Calculated properties

1. Sr6AgMg (Fmmm): optPBE-vdW electronic density of states near the Fermi level (within about 0.4 eV) 1.076 states/eV per atom
2. InGa2B2P5 (R3m): DFT-LDA (remark: doubtful: the gap is so narrow that the bands may be crossed or inverted) calculated electronic band gap 0.08 eV
3. NaCl-type PuSe, plutonium-site tungsten (W_Pu), on 1 of 16 sublattice sites: r2SCAN meta-GGA substitution energy E_sub 8.03 eV
4. NbPt6Sn (P4/mmm), neutral H interstitial, 32-atom cell, from the pure elements: rev-vdW-DF2 (remark: doubtful: it includes the strain energy of another functional's geometry) energy of formation 0.98 eV
5. ordered WS0.25Te1.75 (P3m1), tellurium-site antimony (Sb_Te) (site 1 of 7), on 1 of 28 sublattice sites: DFT (PBEsol) (remark: doubtful: it includes the strain energy of another functional's geometry) substitution energy E_sub 1.14 eV
6. ordered HgS0.125Te0.875 (Fmm2), mercury-site aluminum (Al_Hg) (site 2 of 4), on 1 of 16 sublattice sites: r2SCAN meta-GGA a 9.198 Å, cell length b 18.36 Å, cell parameter along the c axis 12.92 Å, average bond length at the dopant site (4 nearest neighbors) 2.657 Å, ΔV_atom/V_atom -0.198 %
7. AgHS (Ama2): DFT-LDA calculated minimum direct band gap 0.854 eV
8. AuCoF6, free-standing 2D crystal: DFT (PBEsol) ionization potential (IP) 7.89 eV
9. BaPd3O4 (Pm-3n): MACE-MPA-0 (machine-learned potential) K0 141 GPa
10. ordered Ta0.5Nb0.5C (P4/nmm), (100) facet, 4.7 Å slab: r2SCAN+SOC work function φ 4.06 eV
11. Ba3Ag4Sn2 (C2/m): DFT (PBEsol) electronic density of states near the Fermi level (within about 0.2 eV) 0.701 states/eV per atom, Voigt–Reuss–Hill shear modulus 11.51 GPa, E_Hill 31.38 GPa, Poisson's ratio νH in the Hill approximation 0.363, polycrystalline longitudinal sound velocity 2.867 km s⁻¹, transverse acoustic velocity vT in polycrystalline form 1.328 km s⁻¹
12. A-site-ordered perovskite LaRu4Cu3O12, oxygen-site nitrogen (N_O), on 1 of 24 sublattice sites: DFT (PBEsol) substitution energy E_sub 1.94 eV
13. BaAl4SeS6 (P1), far pair: SevenNet-0 (machine-learned potential) pairwise interaction energy ΔE_int (positive = repulsive) -0.016 eV
14. Ca3Pt4Si2 (C2/m), (010) facet, 4.2 Å slab: HSE06 hybrid DFT electronic density of states near the Fermi level (within about 0.2 eV) 0.325 states/eV per atom
15. Zr2CuSi4 (Cmcm), (001) facet, 7.3 Å slab: DFT (PBEsol) work function φ 4.34 eV
16. WMo2S3Se3 (P3m1): TM calculated largest gap near EF 0.827 eV, calculated energy gap between occupied and unoccupied states 0.827 eV